Computed values

Formula, Case, Method, Remark, Adsorption energy before reaction (negative if bound) [eV], E(product) − E(separated reactants) [eV]
(2×1)-reconstructed Si(100) carrying one H on every dimer atom, "etch step (*Si)2(*SiH)SiH + H2O2(g) → (*Si)(*SiH)SiH(OH) + *Si(OH) (H2O2 breaking the Si-Si back bond), surface unit cell of 1.18 nm²", HSE06-D3(BJ)//r2SCAN+rVV10, not checked against measurements, -0.27, -4.00